Calculated properties

formula  space group  system  functional  computed smallest direct gap [eV]
rhombohedral AlRbCs$_{2}$F$_{6}$  R-3  lattice fixed to that of Cs$_{2}$RbRhF$_{6}$  HSE06  8.531
cubic AlYF$_{6}$  Fm-3m  -  MS-B86bl  8.175
tetragonal Ga$_{2}$MgSiN$_{4}$  I-42m  under biaxial strain of +3% in the (001) plane  r2SCAN+D4  3.190
monoclinic C$_{3}$FN  P2$_{1}$/m  -  RS-DDH  8.313
monoclinic PbSrBa$_{2}$Se$_{4}$  P2/m  under biaxial strain of +1.5% in the (001) plane  HSE06  2.916
monoclinic CdZnSr$_{4}$As$_{4}$  Cm  lattice fixed to that of Ca$_{4}$ZnCdAs$_{4}$  r2SCAN  1.153
rhombohedral ZnCd$_{2}$Mg$_{2}$Te$_{5}$  R3m  -  PBEsol  1.042
rhombohedral TaSe$_{2}$H  R3m  lattice fixed to that of TaS$_{2}$H  HSE06+D3  2.820